{"compound": "cyclo[C(CHCH2)CHCHCHCH] adsorbed on Ir(111)", "method": "rev-vdW-DF2", "shortest bond from adsorbate C to surface Ir [Å]": 2.12, "longest C-C bond length within the adsorbate [Å]": 1.50}